DFT results

(11-20) Nb2Ta2CN3 surface (P-3m1), 4.6 Å film / TASK / DOS within ~0.2 eV of EF: 0.409 states/eV per atom
TaTiGe (I4/mmm) / HSE06 / DOS within ~0.2 eV of EF: 0.389 states/eV per atom
(001) NiPd surface (C2/m), 17.3 Å film / PBEsol / DOS within ~0.2 eV of EF: 1.539 states/eV per atom / spin polarization near the Fermi level: -75.74 % / largest atomic spin magnetic moment: 0.818 μB
(001) Al2ZnAu8 surface (P-1), 13.2 Å film / HSE06 / DOS within ~0.2 eV of EF: 0.238 states/eV per atom
(010) Ni4Fe3 surface (Immm), 8.8 Å film / r²SCAN / DOS within ~0.2 eV of EF: 0.798 states/eV per atom / spin polarization near the Fermi level: -66.34 % / largest atomic spin magnetic moment: 3.134 μB
(100) MoZrSi surface (Pnma), 13.9 Å film / HISS / DOS within ~0.2 eV of EF: 0.401 states/eV per atom
CuNiLaSi2, (100) surface slab, about 8 Å thick (on the ordered crystal's own axes), with Ag for the outermost Cu / r²SCAN / DOS within ~0.2 eV of EF: 0.516 states/eV per atom
TiIrO4 (Pmn21), (100) surface, 9.2 Å film / r²SCAN / DOS within ~0.2 eV of EF: 0.457 states/eV per atom
W4B3, (010) surface slab, about 8 Å thick / vdW-DF3-opt1 / DOS within ~0.2 eV of EF: 0.575 states/eV per atom
(0001) Ni3Co3Fe surface (P63/m), 10.0 Å film / PBEsol (remark: doubtful) / DOS within ~0.2 eV of EF: 0.837 states/eV per atom / spin polarization near the Fermi level: -62.52 %
(001) Sn6Au2Mn surface (Immm), 14.3 Å film / optB86b-vdW (remark: doubtful) / DOS within ~0.2 eV of EF: 0.498 states/eV per atom
(100) BiYLa surface (P4/nmm), 9.2 Å film / r2SCAN+SOC / DOS within ~0.2 eV of EF: 1.253 states/eV per atom
Zn5Ni2La (Immm) / HSE06 / DOS within ~0.2 eV of EF: 0.431 states/eV per atom
Al4PtGe (P4/mmm) / PBEsol / DOS within ~0.2 eV of EF: 0.236 states/eV per atom
Cu8In (I4/mmm) / HSE03 / DOS within ~0.2 eV of EF: 0.250 states/eV per atom
TaZr2Se6 (C2/m) / mBEEF / DOS within ~0.2 eV of EF: 0.325 states/eV per atom